DFT results

Calculations on KBe2AlF8 (potassium beryllium aluminum fluoride) (space group R-3m, #166) with DFT (r2SCAN) yield an in-plane electron effective mass m*ab of 0.66 m_e and an electron effective mass along c of 0.63 m_e.

Calculations on intermetallic MnCu2Zn6 (space group C2/m, #12) with DFT (r2SCAN) yield an electronic density of states at the Fermi level N(EF) of 0.32 per eV per atom.